Calculated properties

wurtzite GaN (P63mc), Ca on Ga's site next to Li on Ga's site, charge -2, spin 1/2, about Cs symmetry, nucleus: N with 3 Ga at 1.88 to 1.89 Å and 1 Li at 2.00 Å, 3.11 Å from the atom with the most spin, mean of 2 alike | r2SCAN on HSE06 geometries (remark: in a test radical the isotropic part was over 25% off the all-electron value) | ¹⁴N isotropic hyperfine coupling constant: 3.45 MHz | axial part b of the ¹⁴N hyperfine interaction (A∥ = a_iso + 2b): 1.65 MHz